Computed values

crystal, symmetry, case, method, result
PdPtFe2Si2, P4mm, -, WC, density of states within about 0.4 eV of the Fermi level 0.670 states/eV per atom; spin polarisation near the Fermi level -64.34 %; largest spin moment on one atom 1.746 μB; magnetocrystalline anisotropy (positive for an easy axis) 0.248 meV/atom; magnetocrystalline anisotropy per volume (positive for an easy axis) 3.077 MJ/m³; orbital moment of the most magnetic element 0.056 μB
AlCo2Si2, P-3m1, -, r²SCAN, density of states within about 0.4 eV of the Fermi level 0.318 states/eV per atom
FeN2, Pnnm, -, mBEEF, density of states within about 0.4 eV of the Fermi level 0.617 states/eV per atom
YLiMg2, P4/mmm, 4/4 superlattice, r²SCAN, density of states within about 0.4 eV of the Fermi level 0.683 states/eV per atom
AlPd2, I4/mcm, -, vdW-DF-C09, density of states within about 0.4 eV of the Fermi level 0.366 states/eV per atom
PtCuSc3, P2/m, 1/1 superlattice, r²SCAN, density of states within about 0.4 eV of the Fermi level 0.758 states/eV per atom
NiCoMo2, Pmm2, -, AM05, density of states within about 0.4 eV of the Fermi level 0.889 states/eV per atom
AlCu2Ti, P4/mmm, -, PBEsol+SOC, "density of states within about 0.4 eV of the Fermi level 0.634 states/eV per atom; largest spin moment on one atom 0.477 μB; largest orbital moment on one atom, in size 0.003 μB"